the gas-phase reaction Ru(iPr-amd)3 + H2O → Ru(OH)(iPr-amd)2 + HiPr-amd, iPr-amd: N,N'-diisopropylacetamidinato | transition-state theory on r²SCAN-D4//PBE0-D3(BJ) (remark: not checked against measurements; the saddle lies below the separated products; the barrier from the reactants' complex may be much higher) | log10 k_eff (s⁻¹) per molecule at 100 Pa co-reactant pressure and 200 °C: -4.5 | log10 k_eff (s⁻¹) per molecule at 100 Pa co-reactant pressure and 300 °C: -3.4 | log10 k_eff (s⁻¹) per molecule at 100 Pa co-reactant pressure and 400 °C: -2.6
clean Ru(0001), S atom (in F3S; bonded to 3 F, and to 2 Ru of the surface) of reacted SF4 (split into F3S (on Ru) and F (on Ru)), coverage 0.99 × 10¹⁴ cm⁻² | RPBE ΔSCF on r²SCAN+rVV10 geometries (remark: its lab check passed, but had no case like this; other products may be lower) | binding energy of the S 2p3/2 photoemission line (zero at the Fermi level, calibrated using one measured line): 165.93 eV
rutile O₂Sn in P4₂/mnm, tetragonal, substitutional Sb on the Sn site paired with substitutional N on the O site, charge 0, atom: O with 1 Sb at 2.03 Å and 2 Sn at 2.10 to 2.11 Å, 2.0 Å from the defect | r2SCAN | net Bader charge on O in the ground state: -1.27 e | change in O Bader charge relative to the perfect crystal: 0.02 e
amorphous In-Ga-Zn oxide (In:Ga:Zn = 1:3:6), Zn atom (bonded to 4 O; to 5 O without the defect; 3.94 Å from the defect) at interstitial H (charge -1; as H on metal; nearest metals Zn at 1.7 Å, In at 1.8 Å, In at 2.7 Å, Zn at 3.3 Å and In at 3.4 Å) | LAK on r²SCAN geometries (remark: such values missed their lab check; a learned potential made the glass; usually not the lowest form at this charge; the sign means little, as η is near 1) | ⁶⁷Zn quadrupole coupling C_Q (eQV_zz/h): 18.1 MHz